First-principles data

At the rVV10 level, ScInS3 [P2_1/m] shows a theoretical band gap of 1.47 eV.